Computed values

crystal  symmetry  system  method  remark  result
rhombohedral TiAl3O6  R3  neutral aluminum monovacancy (V_Al) (site 3 of 3), 40-site supercell, all Δμ = 0 relative to the elemental phases  PBEsol  -  formation enthalpy 0.65 eV
rhombohedral PtTe  R-3m  two-dimensional crystal, 3L  rev-vdW-DF2  -  E_vac − EF 4.78 eV
monoclinic InGaAlP3  Cm  (010) surface plane, d_slab = 8.0 Å  revPBE  -  CBM depth below vacuum 3.92 eV
monoclinic Mg2ZnSi2  P2/c  (001) surface plane, d_slab = 6.7 Å  PBEsol  doubtful  density of states N(E) averaged over approximately EF ± 0.2 eV 0.253 states/eV per atom